Computed values

When the reaction (EtCp)* → cyclo[C(CHCH3)CHCHCHCH]* + H* on Si-terminated CoSi2(111) is calculated with harmonic transition-state theory on RPBE//rev-vdW-DF2 (remark: the barrier may be too low, as DFT didn't follow the whole path), the 200 °C forward rate constant, log10(k/s⁻¹) is 2.1, the 300 °C forward rate constant, log10(k/s⁻¹) is 4.0, the 400 °C forward rate constant, log10(k/s⁻¹) is 5.3 and the log10 of the site-normalized backward rate constant in s⁻¹ at unit coverages, 300 °C is 4.3.
We ran harmonic transition-state theory on rev-vdW-DF2 on the reaction MeCpH* → (MeCp)* + H* on Ir(211) (MeCpH: 1-methylcyclopentadiene) (remark: this method missed its lab check on barriers) and found that its 200 °C forward rate constant, log10(k/s⁻¹) is 6.7, its 300 °C forward rate constant, log10(k/s⁻¹) is 7.8, its 400 °C forward rate constant, log10(k/s⁻¹) is 8.6, its log10 of the site-normalized backward rate constant in s⁻¹ at unit coverages, 300 °C is 3.9 and its log10 of the fraction of gas-phase collisions with the surface that lead to reaction at 300 °C is 0.0.